Computed values

* Al3IrNb2 in P6_3/mmc: r2SCAN+rVV10 density of states within about 0.4 eV of the Fermi energy 0.511 states/eV per atom
* Al5N2Sb3 in Imm2: r2SCAN+D4 density of states within about 0.4 eV of the Fermi energy 0.147 states/eV per atom
* CuNiRuTi3 in P4mm: DFT-PBEsol density of states within about 0.4 eV of the Fermi energy 1.042 states/eV per atom, Γ-point frequency of the computational cell's topmost phonon branch 297.4 1/cm
* B7N5Sb2 in I-4m2: DFT-r2SCAN density of states within about 0.4 eV of the Fermi energy 0.156 states/eV per atom
* FeVO3 in R3c: DFT-r2SCAN density of states within about 0.4 eV of the Fermi energy 0.703 states/eV per atom, spin polarisation near the Fermi level 13.97 %, largest local spin magnetic moment μ_spin 3.812 Bohr magnetons, mixing energy relative to Fe2O3 and V2O3 in the R-3c structure -71.49 meV atom⁻¹
* La3Hf2ScGa6 in Cmmm: DFT-PBEsol (remark: doubtful: it relaxed to a cell whose proportions differ from the given one's by over 8%) density of states within about 0.4 eV of the Fermi energy 0.736 states/eV per atom, Γ-point frequency of the computational cell's topmost phonon branch 220.8 1/cm, mixing energy relative to LaScGa2 and LaHfGa2 in the P4/mmm structure 0.215 meV atom⁻¹
* Sn8CoMn3 in P422: HSEsol density of states within about 0.4 eV of the Fermi energy 0.368 states/eV per atom, spin polarisation near the Fermi level -8.08 %, largest local spin magnetic moment μ_spin 4.293 Bohr magnetons
* In2AlZn3Y3La3 in Imm2: DFT-r2SCAN density of states within about 0.4 eV of the Fermi energy 0.694 states/eV per atom
* Sc8Si5C in I-4: DFT-HSE06 density of states within about 0.4 eV of the Fermi energy 0.297 states/eV per atom
* Na in P6_3/mmc: WC density of states within about 0.4 eV of the Fermi energy 0.438 states/eV per atom
* Au3AgZn2 in P4/mmm: LAK density of states within about 0.4 eV of the Fermi energy 0.238 states/eV per atom
* WIn2SbO8 in Cmmm: DFT (LDA) density of states within about 0.4 eV of the Fermi energy 0.117 states/eV per atom
* Nb3Ta2HfC6 in P4mm: DFT-PBEsol density of states within about 0.4 eV of the Fermi energy 0.334 states/eV per atom, Voigt–Reuss–Hill shear modulus 224.8 GPa, E_VRH 544.9 GPa, elastic constant C11 596.0 GPa, elastic constant C12 233.3 GPa, elastic constant C13 113.2 GPa
* Y6NbS12 in R-3: rMS-RPBEl density of states within about 0.4 eV of the Fermi energy 0.492 states/eV per atom
* Ga2Ti6BC in Fm-3m: WC density of states within about 0.4 eV of the Fermi energy 0.632 states/eV per atom
* MoTa2Ti2 in P-1: DFT (LDA) density of states within about 0.4 eV of the Fermi energy 1.282 states/eV per atom
* Ca2MgIn3Zn4 in C222: DFT-PBEsol density of states within about 0.4 eV of the Fermi energy 0.411 states/eV per atom, Voigt–Reuss–Hill shear modulus 25.53 GPa, E_VRH 66.11 GPa, Γ-point frequency of the computational cell's topmost phonon branch 253.0 1/cm, ν_VRH 0.294, longitudinal wave velocity of the polycrystalline aggregate 4.019 km s⁻¹
* Al8CuAgW2 in P312: DFT-r2SCAN density of states within about 0.4 eV of the Fermi energy 0.482 states/eV per atom
* RuCr in Pm-3m: PBEsol+SOC density of states within about 0.4 eV of the Fermi energy 1.452 states/eV per atom, largest local spin magnetic moment μ_spin 1.699 Bohr magnetons, largest single-atom μ_orb (magnitude) 0.026 Bohr magnetons
* Cu8NbTaTi2 in C2/m, +1% equibiaxial strain in (010): r2SCAN+SOC density of states within about 0.4 eV of the Fermi energy 0.422 states/eV per atom
* Ge2SiC in P3m1: PBEsol+D3 density of states within about 0.4 eV of the Fermi energy 0.153 states/eV per atom
* Ni2HfMg in Cmmm: DFT-r2SCAN density of states within about 0.4 eV of the Fermi energy 0.604 states/eV per atom, Γ-point frequency of the computational cell's topmost phonon branch 284.1 1/cm
* VMo2N3 in R32: vdW-DF-cx density of states within about 0.4 eV of the Fermi energy 0.525 states/eV per atom
* Y6Zn3AlGa2 in Immm, +3.6% uniaxial strain along [001]: DFT-HSE06 density of states within about 0.4 eV of the Fermi energy 0.486 states/eV per atom, E(ε) − E(0) 10.30 meV atom⁻¹, uniaxial stress (tension positive) 3.949 GPa
* ordered Al0.25In0.75Te in Pm-3m: DFT-r2SCAN density of states within about 0.4 eV of the Fermi energy 0.388 states/eV per atom, Γ-point frequency of the computational cell's topmost phonon branch 125.2 1/cm, mixing energy relative to InTe and AlTe in the Fm-3m structure 27.44 meV atom⁻¹
* LuCd in R-3m: DFT-r2SCAN density of states within about 0.4 eV of the Fermi energy 0.640 states/eV per atom
* Nb3HfTiTaSi4 in Pm: DFT-r2SCAN density of states within about 0.4 eV of the Fermi energy 0.343 states/eV per atom, Γ-point frequency of the computational cell's topmost phonon branch 478.6 1/cm, mixing energy relative to TaTiNb4Si4 and TaTiHf4Si4 in the P4/m structure -11.62 meV atom⁻¹
* V3TaNb2 in R-3m: DFT-r2SCAN density of states within about 0.4 eV of the Fermi energy 1.231 states/eV per atom, Γ-point frequency of the computational cell's topmost phonon branch 341.4 1/cm, mixing energy relative to NbV2 and NbTa2 in the Fd-3m structure 10.00 meV atom⁻¹
* MgLa2N2 in Fmmm: rev-vdW-DF2 density of states within about 0.4 eV of the Fermi energy 0.366 states/eV per atom
* Co6Zn3Si2Ge in Cmmm, +2% biaxial strain in the (001) plane: OFR2 density of states within about 0.4 eV of the Fermi energy 0.562 states/eV per atom, E(ε) − E(0) 2.289 meV atom⁻¹, mean in-plane normal stress in the tension-positive convention 2.982 GPa
* Au5Ag3V2 in Amm2: PBEsol+SOC (remark: doubtful: the cells may be in different spin or electronic states, so their differences needn't come from the stated change) density of states within about 0.4 eV of the Fermi energy 0.752 states/eV per atom
* Ag2Pd3Ni5 in C2: DFT-r2SCAN density of states within about 0.4 eV of the Fermi energy 0.808 states/eV per atom, spin polarisation near the Fermi level -64.43 %, Γ-point frequency of the computational cell's topmost phonon branch 255.0 1/cm, largest local spin magnetic moment μ_spin 0.913 Bohr magnetons, mixing energy relative to Pd4Ag and Ni4Ag in the Immm structure 37.20 meV atom⁻¹